Simulation summary

With LAK, we obtain for ordered MgS0.8Te0.2 in R-3m (remark: doubtful: it includes the strain energy of another functional's geometry) an E_form of -1.40 eV/atom.

Calculations on Pb2TiSnO6 (lead titanium tin oxide) in P4/mmm with DFT (PBE) (remark: doubtful: it includes the strain energy of another functional's geometry) yield an E_form of -1.74 eV/atom.

Calculations on Pb2Zr2N3Cl3 in Pmm2 with r2SCAN meta-GGA (remark: doubtful: it includes the strain energy of another functional's geometry) yield an E_form of -0.81 eV/atom.

With SevenNet-0 (machine-learned potential), we obtain for Pt3Se4Te2 in P-3m1 (P-3m1 order with 33% unlike pairs) (remark: doubtful: it includes the strain energy of another functional's geometry) an E_form of -0.36 eV/atom.

With DFT (PBE), we obtain for Heusler MnNi2Ge in Fm-3m an E_form of -0.23 eV/atom.

With DFT (PBE), we obtain for TiO2 (titanium oxide) in Pnma an E_form of -3.02 eV/atom. Experimentally, TiO2 (phase not stated) has a formation enthalpy of -944.7 kJ/mol (298 K).

Calculations on HfTaCN in P3m1 with DFT (PBE) yield an E_form of -0.71 eV/atom.

Calculations on Y4Al4Ge3Si in Amm2 with DFT-LDA yield an E_form of -0.73 eV/atom.

With DFT (PBE), we obtain for Fe3Co3S8 in R-3m an E_form of -0.42 eV/atom.

Calculations on Li6CoSn2 in P-62m with PET-OMat-S (machine-learned potential) yield an E_form of -0.08 eV/atom.

Calculations on PdMnSbBi in P3m1 with DFT (PBE) (remark: doubtful: it includes the strain energy of another functional's geometry) yield an E_form of -0.08 eV/atom.

Calculations on ordered Zr0.5Ti0.5Si in Pmn2_1 with PBE+rVV10L (remark: doubtful: it includes the strain energy of another functional's geometry) yield an E_form of -0.87 eV/atom.